Simulation summary

crystal & system & method & remark & smallest of the three pseudocubic lattice parameters [Å] & intermediate pseudocubic lattice parameter [Å] & longest pseudocubic lattice constant [Å] \\
\hline
tetragonal (P42/nmc) HfO$_2$ co-doped with 3.12 at.% Ca and 3.12 at.% W (cation basis) & 0 GPa, Hf$_{30}$CaWO$_{64}$ quasirandom supercell, single configuration & LDA & not checked against measurements & 5.017 & 5.022 & 5.109 \\
antipolar Pbca-HfO$_2$ with 3.12% O-site vacancies that are not charge-compensated & coherent with the polar phase's (111) plane at +2% biaxial strain, in its own energetically preferred orientation, Hf$_{32}$O$_{62}$ simulation cell & LDA & not checked against measurements & 5.003 & 5.017 & 5.221 \\
tetragonal (P42/nmc) ZrO2 with La on 3.12% of the cation sites and H on 1.56% of the anion sites & stress-free, one quasi-random Zr31LaO63H cell & r²SCAN & not checked against measurements & 5.111 & 5.111 & 5.246 \\
holmium-doped Hf$_{0.5}$Zr$_{0.5}$O$_2$, antipolar orthorhombic phase (Pbca), 12.5% of cation sites doped, 3.12% of oxygen sites vacant as compensation & 0 GPa, Hf$_{14}$Zr$_{14}$Ho$_4$O$_{62}$ quasirandom supercell, single configuration & PBEsol & not checked against measurements & 5.055 & 5.117 & 5.250 \\